First-principles data

r2SCAN shifted to the HSE06 gap predicts that CaPbTi2O6 (space group Amm2) has a refractive index n (λ → ∞) of 2.21, an optical permittivity ε_opt of 4.87, a n(589 nm) of 2.28, an optical anisotropy Δn in the long-wavelength limit of 0.017, a birefringence value (Δn) at λ = 589 nm of 0.011 and a reciprocal dispersive power of 24.

r2SCAN predicts that Ca4Ti4GeSi3O20 (space group No. 1) has an atomic volume of 11.7 Å3/atom.